At the LC-ωPBE-D3(BJ)/SMD//B3LYP-D4 with no outer waters level, the aqueous conversion of [Cr(C2H4NO2)(H2O)4]²⁺ (octahedral, quartet, ligand bound by 1 amine N and 1 carboxyl O) to [Cr(C2H5NO2)(OH)(H2O)4]²⁺ (octahedral, quartet, ligand bound by 1 carboxyl O, protonated at amine N) (balanced by liquid water; ligand, in any protonation state: glycinate) (remark: not checked against measurements) shows a ΔG° at 25 °C of 13.4 kJ/mol.
At the r2SCAN-D4/SMD//B3LYP-D4 with no outer waters level, the aqueous conversion of [Hf(C6H4O2)(OH)4]²⁻ (octahedral, singlet, ligand bound by 2 phenolic O) to [Hf(C6H5O2)(OH)5]²⁻ (octahedral, singlet, ligand bound by 1 phenolic O, protonated at phenolic O) (balanced by liquid water; ligand, in any protonation state: catecholate) (remark: not checked against measurements) shows a ΔG° at 25 °C of 25.0 kJ/mol.
According to ωB97M-V/SMD//B3LYP-D4 with no outer waters, the aqueous conversion of [Mn(H3SiO4)(H2O)5]⁺ (octahedral, sextet, ligand bound by 1 O, protonated at O ×3) to [Mn(H3SiO4)(H2O)6]⁺ (pentagonal bipyramidal, sextet, ligand bound by 1 O, protonated at O ×3) (balanced by liquid water; ligand, in any protonation state: silicate) (remark: not checked against measurements) has a ΔG° at 25 °C of 25.3 kJ/mol.
According to LC-ωPBE-D3(BJ)/SMD//B3LYP-D4 with no outer waters, the aqueous conversion of [Ru(C6H5O)(H2O)5]²⁺ (octahedral, doublet, ligand bound by 1 phenolic O) to [Ru(C6H6O)(OH)(H2O)4]²⁺ (octahedral, doublet, ligand bound by 1 phenolic OH) (balanced by liquid water; ligand, in any protonation state: phenolate) (remark: not checked against measurements) has a ΔG° at 25 °C of 30.8 kJ/mol.
At the PBE0-D3(BJ)/SMD//B3LYP-D4 with no outer waters level, the aqueous conversion of [Si(C2H4NO2)(OH)3] (trigonal bipyramidal, singlet, ligand bound by 1 O on N and 1 carbonyl O, protonated at amide N) to [Si(C2H4NO2)(OH)3] (tetrahedral, singlet, ligand bound by 1 O on N, protonated at amide N) (ligand, in any protonation state: acetohydroxamate) (remark: not checked against measurements) shows a ΔG° at 25 °C of 6.9 kJ/mol.
According to r2SCAN-D4/SMD//B3LYP-D4 with no outer waters, the aqueous conversion of [Ni(HO2)2(H2O)4] (octahedral, triplet, ligand bound by 2 O, protonated at O ×2) to [Ni(HO2)(H2O2)(OH)(H2O)3] (octahedral, triplet, ligand bound by 2 OH, protonated at O and coordinated O ×2) (balanced by liquid water; ligand, in any protonation state: peroxide) (remark: not checked against measurements) has a ΔG° at 25 °C of 0.6 kJ/mol.
According to LC-ωPBE-D3(BJ)/SMD//B3LYP-D4 with no outer waters, the aqueous conversion of [Si(C6H6O7)(OH)2(H2O)] (trigonal bipyramidal, singlet, ligand bound by 1 alcohol O and 1 carboxyl O, protonated at carboxyl O ×2) to [Si(C6H6O7)(OH)2] (tetrahedral, singlet, ligand bound by 1 alcohol O and 1 carboxyl O, protonated at carboxyl O ×2) (balanced by liquid water; ligand, in any protonation state: citrate) (remark: not checked against measurements) has a ΔG° at 25 °C of -16.7 kJ/mol.
At the PBE0-D3(BJ)/SMD//B3LYP-D4 with no outer waters level, the aqueous conversion of [Hf(H2O)8]⁴⁺ (square antiprismatic, singlet) to [Hf(H2O)9]⁴⁺ (tricapped trigonal prismatic, singlet) (balanced by liquid water) (remark: not checked against measurements) shows a ΔG° at 25 °C of 31.4 kJ/mol.